With v2-sregTM, we obtain for PbGeSi<sub>4</sub>N<sub>8</sub> (I-4) (+4.5% shear strain between [100] and [001]) a calculated E<sub>gap</sub> of 2.06 eV.